First-principles data

PET-OMAD-S (machine-learned potential) gives NbAu2Ag (space group P4/mmm) an arithmetic mean of the Voigt and Reuss shear moduli of 38.61 GPa, a modulus of elasticity (Hill average) of 106.6 GPa, an elastic tensor component C11 of 181.4 GPa, an elastic tensor component C12 of 122.1 GPa, an elastic tensor component C13 of 137.1 GPa and an elastic tensor component C33 of 185.4 GPa. LDA predicts that ordered PbS0.4Se0.6 (space group R-3m, rhombohedral) has an arithmetic mean of the Voigt and Reuss shear moduli of 35.68 GPa, a modulus of elasticity (Hill average) of 89.65 GPa, an elastic tensor component C11 of 106.7 GPa, an elastic tensor component C12 of 30.59 GPa and an elastic tensor component C13 of 47.00 GPa. PBEsol predicts that half-Heusler NiLuSb (space group F-43m, cubic) (under an applied pressure of 2 GPa) has an arithmetic mean of the Voigt and Reuss shear moduli of 71.00 GPa, a modulus of elasticity (Hill average) of 177.0 GPa, an elastic tensor component C11 of 227.1 GPa, an elastic tensor component C12 of 60.94 GPa and an elastic tensor component C44 of 63.93 GPa. PET-OMAD-S (machine-learned potential) gives Cu2MgSiS2Te2 (space group C2, monoclinic) an arithmetic mean of the Voigt and Reuss shear moduli of 24.05 GPa, a modulus of elasticity (Hill average) of 64.23 GPa, a highest Gamma-point phonon wavenumber of the calculated cell of 459.6 1/cm, a Poisson's ratio νH in the Hill approximation of 0.335, a vL (polycrystal) of 4.573 km s⁻¹ and a polycrystalline transverse sound velocity of 2.277 km s⁻¹. SOGGA11 gives BiScSe (space group I4/mmm, tetragonal) an arithmetic mean of the Voigt and Reuss shear moduli of 26.70 GPa, a modulus of elasticity (Hill average) of 70.80 GPa, an elastic tensor component C11 of 120.5 GPa, an elastic tensor component C12 of 78.12 GPa, an elastic tensor component C13 of 24.29 GPa and an elastic tensor component C33 of 123.3 GPa. PET-MAD-S 1.6+D3(BJ) (machine-learned potential) gives ordered Mg0.75Cd0.25At2 (space group I-42m, tetragonal) an arithmetic mean of the Voigt and Reuss shear moduli of 5.10 GPa, a modulus of elasticity (Hill average) of 13.57 GPa, a highest Gamma-point phonon wavenumber of the calculated cell of 272.6 1/cm, an energy of mixing ΔE_mix (reference states: MgAt2 and CdAt2, both in space group P42/nmc) of 0.706 meV atom⁻¹ and a Poisson's ratio νH in the Hill approximation of 0.331. HSE06 predicts that Au3K2CsBr6 (space group C2/m, monoclinic) has an arithmetic mean of the Voigt and Reuss shear moduli of 1.08 GPa, a modulus of elasticity (Hill average) of 3.10 GPa, a highest Gamma-point phonon wavenumber of the calculated cell of 246.2 1/cm, an energy of mixing ΔE_mix (reference states: KAuBr2 and CsAuBr2, both in space group R-3m) of 1.572 meV atom⁻¹, a Poisson's ratio νH in the Hill approximation of 0.432 and a vL (polycrystal) of 1.596 km s⁻¹. PET-MAD-S 1.6 (machine-learned potential) predicts that ZnTiZr2 (space group P42/mmc, tetragonal) has an arithmetic mean of the Voigt and Reuss shear moduli of 40.29 GPa, a modulus of elasticity (Hill average) of 105.6 GPa, an elastic tensor component C11 of 160.8 GPa, an elastic tensor component C12 of 60.05 GPa, an elastic tensor component C13 of 59.56 GPa and an elastic tensor component C33 of 153.8 GPa.